Formula & Case & Functional & Remark & Result \\
\hline
reaction cyclo[CH2CH2CH2CHCHCH]* → chd* + H* on Al-terminated RuAl(100) & chd: 1,3-cyclohexadiene & harmonic transition-state theory on RPBE//rev-vdW-DF2 & - & log10 of the forward rate constant in s⁻¹ at 200 °C -0.5; log10 of the forward rate constant in s⁻¹ at 300 °C 1.8; log10 of the forward rate constant in s⁻¹ at 400 °C 3.5; log10(k$_{rev}$/s⁻¹) at 300 °C, per site at unit coverages 2.7 \\
the reaction MoOCl4* → MoCl4* + O* on Mo(110) precovered with 8.0 Cl per nm² & 1.12 nm² cell & harmonic transition-state theory on RPBE//rev-vdW-DF2 & the layer rearranges into a higher form than its reference, and a lower one may exist; an adsorbed state may be short-lived; may be too fast, as any rise to the separated fragments isn't counted; the reactant is unbound in this method, so this means little & log10 of the forward rate constant in s⁻¹ at 200 °C 12.7; log10 of the forward rate constant in s⁻¹ at 300 °C 12.8; log10 of the forward rate constant in s⁻¹ at 400 °C 12.9 \\
formation of Al(CH$_3$)* and N(CH$_3$)$_2$* from Al(N(CH$_3$)$_2$)(CH$_3$)* on the Al-terminated γ-TiAl(110) slab & - & harmonic transition-state theory on rev-vdW-DF2 & this method missed its lab check on barriers & log10 of the forward rate constant in s⁻¹ at 200 °C 5.8; log10 of the forward rate constant in s⁻¹ at 300 °C 7.1; log10 of the forward rate constant in s⁻¹ at 400 °C 8.0; log10(k$_{rev}$/s⁻¹) at 300 °C, per site at unit coverages 8.3 \\
AlH(CH$_3$)(ads) → AlH(ads) + CH$_3$(ads) on mixed-terminated (Al/Co) CoAl(110) & - & harmonic transition-state theory on RPBE//rev-vdW-DF2 & - & log10 of the forward rate constant in s⁻¹ at 200 °C -6.9; log10 of the forward rate constant in s⁻¹ at 300 °C -3.5; log10 of the forward rate constant in s⁻¹ at 400 °C -1.2; log10(k$_{rev}$/s⁻¹) at 300 °C, per site at unit coverages 5.6 \\